Formula; Case; Theory; Remark; Lowest optical phonon frequency at q = 0 [cm-1]
HfI4 crystal; crystallizing as chains in C2/c, with Z = 4 for the primitive cell; rev-vdW-DF2; the crystal's vibrations may need more k-points; 22
AsI3 crystal; molecular crystal, SG R-3, 2 f.u./primitive cell; rev-vdW-DF2; "the crystal's bond lengths may be wrong, to judge by measurements; the crystal's vibrations may need more k-points"; 40